Na2CdSiSe4 in I-4 by r²SCAN => hole mass (harmonic mean over directions) 1.069 m_e
Ag3BrI2 in Imm2 by r²SCAN => hole mass (harmonic mean over directions) 0.553 m_e
Bi2SSeI2 in Pm, two-dimensional crystal, 1-layer by r2SCAN+D3(BJ) => hole mass (harmonic mean over directions) 0.928 m_e
CaMgSn2P4O16 in C2/m by r2SCAN+rVV10 (remark: doubtful) => hole mass (harmonic mean over directions) 2.028 m_e
Sc2S2Te in Immm by PBEsol => hole mass (harmonic mean over directions) 0.249 m_e, shear modulus (Hill average) 32.22 GPa, Young's modulus (Hill average) 80.45 GPa, Poisson's ratio (Hill average) 0.249, longitudinal speed of sound in a polycrystal 4.985 km/s
Cs2PtF4Cl2 in I4/mmm by PBEsol => hole mass (harmonic mean over directions) 2.378 m_e
Ca4Pb6As6O24BrCl in P-3 by PBEsol => hole mass (harmonic mean over directions) 1.355 m_e, shear modulus (Hill average) 27.25 GPa, Young's modulus (Hill average) 71.60 GPa, highest zone-centre vibration of the computed cell 867.1 cm⁻¹, energy of mixing from Ca2Pb3As3O12Cl and Ca2Pb3As3O12Br in the P63/m structure 0.110 meV/atom, Poisson's ratio (Hill average) 0.314
SrLaBiZrO6 in R3 by r²SCAN (remark: doubtful: two programs disagree under PBEsol) => hole mass (harmonic mean over directions) 1.955 m_e, shear modulus (Hill average) 37.76 GPa, Young's modulus (Hill average) 98.92 GPa, Poisson's ratio (Hill average) 0.310, longitudinal speed of sound in a polycrystal 4.599 km/s, transverse speed of sound in a polycrystal 2.414 km/s
GaAl4As4Sb in I-4m2 by PBEsol => hole mass (harmonic mean over directions) 0.190 m_e, shear modulus (Hill average) 37.05 GPa, Young's modulus (Hill average) 93.88 GPa, elastic constant C11 124.5 GPa, elastic constant C12 27.25 GPa
potassium sodium zinc selenide KNaZnSe2 in C2/c by PBEsol => hole mass (harmonic mean over directions) 0.782 m_e
niobium cobalt gallium arsenide Nb2Co2GaAs in I-42d by r²SCAN => hole mass (harmonic mean over directions) 0.435 m_e
Mg2Cd2HgSeTe4 in Cm by MS1 => hole mass (harmonic mean over directions) 0.265 m_e, energy of mixing from Cd4HgSeTe4 and Mg4HgSeTe4 in the Imm2 structure 1.120 meV/atom
cesium thallium gallium oxide Cs3TlGa2O6 in C2/m by LDA (remark: doubtful) => hole mass (harmonic mean over directions) 0.744 m_e
cesium cadmium tin telluride Cs2Cd2SnTe4 in C2/m by MS-PBEl => hole mass (harmonic mean over directions) 0.863 m_e
K3NbO2S2 in Fmm2 by PBEsol => hole mass (harmonic mean over directions) 1.863 m_e, shear modulus (Hill average) 8.81 GPa, Young's modulus (Hill average) 22.37 GPa, Poisson's ratio (Hill average) 0.270, longitudinal speed of sound in a polycrystal 3.413 km/s
barium oxide Ba4O3 in P-43m by AM05 (remark: doubtful: the gap is so narrow that the bands may be inverted) => hole mass (harmonic mean over directions) 0.513 m_e